Crystal	Symmetry	System	Method	Remark	Result
CuAl2PSe2	I-4m2, No. 119	-	PBEsol	-	ΔHf -0.58 eV per atom
CoLa2MnO6	R-3, No. 148	-	PBEsol	-	transverse acoustic velocity vT in polycrystalline form 2.657 km s⁻¹; θD from the mean sound velocity 397.6 K
In2Al3As4Sb	I-4m2, No. 119	-	HSE06	-	lattice parameter a 4.198 angstrom; unit cell dimension c 29.75 angstrom; density ρ 4.637 g/cm³; mean NN distance 2.532 angstrom
NbGe	Immm, No. 71	+0.75% axial strain in the [100] direction	r2SCAN	-	electronic DOS in a window of about ±0.2 eV centered on the Fermi energy 0.266 states/eV per atom; mean Fermi velocity ⟨vF⟩ 3.488 10⁵ m/s; E_strained − E_unstrained 0.415 meV per atom; σ (uniaxial, tension positive) 1.160 GPa
MgHg3Se2Te2	Cmm2, No. 35	-	HSE06	doubtful: it includes the strain energy of another functional's geometry	ΔHf -0.51 eV per atom
α-KrF2	-	under 2 GPa pressure	r2SCAN+D3(BJ)	-	V/N 16.4 Å³ per atom
La2FeTe	R-3m, No. 166	-	PBEsol+SOC	-	electronic DOS in a window of about ±0.2 eV centered on the Fermi energy 1.566 states/eV per atom; maximum atom-resolved spin moment 2.074 Bohr magnetons; magnitude of the largest atomic orbital magnetic moment 0.116 Bohr magnetons
HfFeMg4	F-43m, No. 216	-	mBEEF	not the ground state	electronic DOS in a window of about ±0.2 eV centered on the Fermi energy 0.478 states/eV per atom; spin polarization near EF -5.79 %; maximum atom-resolved spin moment 2.983 Bohr magnetons